DFT results

## HfTiO4 (P21), (100) surface, 9.7 Å film
PBEsol results
ionisation energy: 7.31 eV

## orthorhombic MgSiN2 (Pna21), (100) surface plane, 13.2 Å film
PBE0@PBE results
ionisation energy: 6.12 eV

## Sn3S2Se4 (R3), two-dimensional crystal, 1 layer
r2SCAN results
remark: doubtful
ionisation energy: 6.52 eV

## ε-InSe, two-dimensional crystal, 1 layer
LDA results
ionisation energy: 6.21 eV

## ZrSnS4 (C2/m), two-dimensional crystal, 1 layer
LAK results
ionisation energy: 7.06 eV

## In5P2As2Sb (Imm2), (100) surface plane, 4.4 Å film
PBE+D3(BJ) results
ionisation energy: 5.07 eV

## zircon-type ZrSiO4, (110) surface plane, 4.7 Å film
PBE0@PBE results
ionisation energy: 9.43 eV

## GaAlP2 (P3m1), (11-20) surface, 7.7 Å film
HSE06@PBE results
ionisation energy: 6.14 eV